Computed values

Crystal, Space group, Case, Functional, Remark, Result
ThBi2, P4/nmm, -, BLYP, doubtful, electronic density of states near the Fermi level (within about 0.2 eV) 0.432 states/eV per atom
ZrTaNb4N6, "P3m1, #156", (0001)-plane biaxial strain: +0.75%, PET-MAD-S 1.6 (machine-learned potential), -, E_strain 2.290 meV/atom; mean in-plane stress (negative in compression) 4.470 GPa
ordered Mg0.5Zn0.5SnO3, "R3, #146", (0001)-plane biaxial strain: -2%, PBE+D3, -, E_strain 10.07 meV/atom; mean in-plane stress (negative in compression) -6.942 GPa
ordered Ga1.5Al1.5N2Sb, "P3m1, #156", at a pressure of 8 GPa, rev-vdW-DF2, -, volume change -8.925 %
corundum-type diindium trioxide, -, uniaxial strain ∥ [11-20]: +1.5%, PET-OMat-S (machine-learned potential), -, E_strain 1.648 meV/atom; σ_uniaxial (tensile > 0) 2.672 GPa
ordered GaP0.5As0.25Sb0.25, "R3m, #160", -, r2SCAN+SOC, -, Hill-averaged shear modulus GH 45.58 GPa; Young's modulus (Voigt–Reuss–Hill average) 112.7 GPa; elastic stiffness constant C11 137.2 GPa; elastic stiffness constant C12 41.92 GPa; elastic stiffness constant C13 32.59 GPa; elastic stiffness constant C33 153.3 GPa
SrCaZrPtO6, "Pmmm, #47", -, PBE, doubtful, electronic density of states near the Fermi level (within about 0.2 eV) 0.230 states/eV per atom
ordered Cd0.625Hg0.375Te, "Pm, #6", "under biaxial strain of +3% in the (010) plane, other dimensions fixed", LDA, -, mean in-plane stress (negative in compression) 2.676 GPa
ordered Hf0.25Zr0.5Ti0.25O2, "C222, #21", uniaxial strain ∥ [100]: -3%, r2SCAN, -, E_strain 5.137 meV/atom; σ_uniaxial (tensile > 0) -3.886 GPa
Ti8C5, "R-3m, #166", (0001)-plane biaxial strain: -1.2%, PET-OMat-S (machine-learned potential), -, E_strain 4.468 meV/atom; mean in-plane stress (negative in compression) -4.896 GPa
ordered Hg0.5Zn0.5S, "P3m1, #156", "under biaxial strain of -3.6% in the (0001) plane, other dimensions fixed", PBEsol, -, E_strain 27.98 meV/atom; mean in-plane stress (negative in compression) -5.863 GPa
ordered W0.5Mo0.5Te2, "P-6m2, #187", -, HSE06@PBE, -, calculated energy gap 1.1 eV